DFT results

LAK on r2SCAN geometries run on amorphous In-Ga-Zn oxide (In:Ga:Zn = 3:1:2), O atom (bonded to 1 In, 1 Ga and 2 Zn; 2.85 Å from the defect) at an O vacancy (charge +2; the missing O was bonded to 1 In, 1 Ga and 2 Zn; nearest metals Zn at 2.0 Å, Zn at 2.3 Å, In at 2.6 Å, Ga at 2.6 Å and In at 3.3 Å) (remark: such values missed their lab check; a learned potential made the glass) finished: ¹⁷O quadrupolar coupling constant C_Q = -2.82 MHz
optB86b-vdW run on 6-layer stack of BN in Ab Bc Ca Ab Bc Ca stacking, stacking sequence read from the bottom up, capital letters denote anions (remark: not checked against measurements) finished: vertical distance between the adjacent surface atomic planes of layers 1 and 2, counted from the bottom = 3.258 Å, vertical distance between the adjacent surface atomic planes of layers 2 and 3, counted from the bottom = 3.250 Å, vertical distance between the adjacent surface atomic planes of layers 3 and 4, counted from the bottom = 3.249 Å, vertical distance between the adjacent surface atomic planes of layers 4 and 5, counted from the bottom = 3.250 Å, vertical distance between the adjacent surface atomic planes of layers 5 and 6, counted from the bottom = 3.258 Å
r2SCAN+rVV10 run on WF₆ bound to hydroxylated monoclinic HfO₂(1̄11), areal OH densities: terminal 2.3/nm², bridging 2.3/nm², undissociated, 0.76 molecules/nm² finished: surface distortion energy = 3.01 eV, molecular deformation energy on adsorption = 5.58 eV, ΔE_int of the deformed adsorbate and slab = -11.33 eV, nonlocal vdW term of the adsorption energy = -0.56 eV
B2GP-PLYP-D3(BJ)//ωB97X-D3(BJ) run on gas-phase dissociative electron attachment e⁻ + ZrCl2(NMe2)2 → ZrCl(NMe2)2 + Cl⁻ (remark: not checked against measurements) finished: thermodynamic threshold energy at 0 K = 1.77 eV